Computed values

[DFT-HSE06] cassiterite (tin(IV) oxide), chromium-on-tin substitution, charge +2, spin 1, about C2v symmetry, nucleus: Cr with 6 O at 1.67 to 2.26 Å, part of the defect and with the most spin (remark: not checked against measurements): quadrupole coupling eQVzz/h of ⁵³Cr = -44.7 MHz, field-gradient asymmetry η = 0.09
[DD-PBE0 on HSE06 geometries] tetragonal strontium titanium trioxide (I4/mcm), chromium-on-titanium substitution, charge +1, spin 1/2, about C1 symmetry, nucleus: Cr with 6 O at 1.75 to 2.11 Å, part of the defect and with the most spin (remark: not checked against measurements; some of the distortion may be the host's own): quadrupole coupling eQVzz/h of ⁵³Cr = -3.63 MHz